Computed values

the reaction Ru(EtCp)(dmpd)* → Ru(EtCp)* + dmpd* on Ru(0001) precovered with 10.1 H per nm², 1.59 nm² cell, dmpd: 2,4-dimethylpentadienyl / r2SCAN+rVV10//rev-vdW-DF2 (remark: the same calculation in rev-vdW-DF2 missed its lab check on clean surfaces' barriers; the search may have missed a lower arrangement of the layer; any barrier to entering the layer is left out; only an estimate, as no saddle converged; further bonds break past the saddle) / transition-state energy referenced to the vapour-phase reactant: -1.01 eV
the reaction MoOCl4* → MoCl4* + O* on Mo(110) precovered with 10.7 Si per nm², 1.12 nm² cell / RPBE//rev-vdW-DF2 / transition-state energy referenced to the vapour-phase reactant: -0.72 eV / change in transition-state energy from the clean surface, with both energies relative to the gas: 3.04 eV